Calculated properties

Within r²SCAN+SOC, WRuIr2 [Amm2] is found to have a ΔEf of -0.3 eV per atom. ordered PbSe0.2Te0.8 [R3m] was studied in r²SCAN+rVV10, where its ΔEf equals -0.3 eV per atom. YAl3Hf2N4 [Cm] was studied in BEEF-vdW, where its ΔEf equals -0.9 eV per atom. Within r²SCAN, MgNbOsGa [F-43m] is found to have a ΔEf of -0.3 eV per atom. Within MS0, BeZnSi2As4 [I-42m] (remark: doubtful: it includes the strain energy of another functional's geometry) is found to have a ΔEf of -0.2 eV per atom. Within PET-MAD-S 1.6 (machine-learned potential), Pb4SnSe5 [C2/m] is found to have a ΔEf of -0.6 eV per atom. Mo2PtNi [Pmmm] was studied in MACE-MPA-0 (machine-learned potential), where its ΔEf equals -0.1 eV per atom. Within WC, tetragonal CaWO4 is found to have a ΔEf of -2.8 eV per atom. Measurements on it find a formation enthalpy of -387 kcal/mol (298 K). Within r²SCAN, Ba2SrV2O8 [R-3m] is found to have a ΔEf of -3.1 eV per atom. Within r²SCAN+rVV10, Sr2AsCl [R-3m] is found to have a ΔEf of -2.0 eV per atom. Within PBEsol, KBaBi [F-43m] is found to have a ΔEf of -0.7 eV per atom. Within PBEsol, LuCuSn [P63mc] is found to have a ΔEf of -0.6 eV per atom.